{"compound": "orthorhombic Hf0.5Zr0.5O2(100) on amorphous SiO2", "system": "Si atom (bonded to 4 O at 1.59 to 1.82 Å; 2.9 Å from the defect's centre; 6.1 Å into the amorphous SiO2 from the other interface) at an O vacancy (charge +2; 4.6 Å into the amorphous SiO2 from the interface) in a stack", "method": "PBEsol ΔSCF on HSE06 geometries", "remark": "atoms' shifts narrowly missed their lab check; one small model of the interface; the alloy is an ordered stand-in; atoms move off their sites; the frozen core made Si's shifts 12% too large in test molecules", "final-state contribution to the Si 2p core-level shift relative to the same atom without the defect [eV]": -0.13}
{"compound": "zinc-blende SiGe", "system": "copper at an interstitial site, an ordered alloy, charge +1, atom: Si with 4 Ge at 2.40 to 2.44 Å and 1 Cu at 2.46 Å, 2.5 Å from the defect", "method": "r2SCAN ΔSCF", "remark": "such values missed their lab check; one k-point can split like atoms by about 0.3 eV; the frozen core may make Si's shifts 10 to 20% too large", "final-state relaxation contribution to the Si 2p BE shift from the perfect-lattice value [eV]": -0.02}